According to LAK on r2SCAN geometries, a Zn atom (bonded to 4 O at 1.96 to 2.03 Å) in amorphous gallium-zinc oxide (1:2 Ga:Zn) (sample 4, generated by quenching, no defect introduced) (remark: such values missed their lab check; a learned potential made the glass) has a ⁶⁷Zn NMR quadrupolar coupling parameter C_Q of -13.7 MHz. According to r2SCAN, a Zn atom (bonded to 4 O; 3.28 Å from the defect) at an O vacancy (charge +2; the missing O was bonded to 4 Zn; nearest metals Zn at 2.0 Å, Zn at 2.1 Å, Zn at 2.3 Å, Zn at 2.5 Å and Zn at 3.3 Å) in amorphous indium-zinc oxide (1:5 In:Zn) (remark: such values missed their lab check; a learned potential made the glass; includes a lasting rearrangement of the glass; the sign means little, as η is near 1) has a ⁶⁷Zn NMR quadrupolar coupling parameter C_Q of 12.7 MHz and a quadrupole asymmetry parameter η of 0.97.